[SnCl(OH)(H$_2$O)$_2$] dissolved in water, sawhorse structure, 2S + 1 = 1; ωB97M-V/SMD//B3LYP-D4 with no outer waters; Wiberg bond order from Sn to Cl: 0.67; Wiberg bond order from Sn to hydroxide: 0.63; lowest Wiberg bond order from Sn to water: 0.19; highest Wiberg bond order from Sn to water: 0.20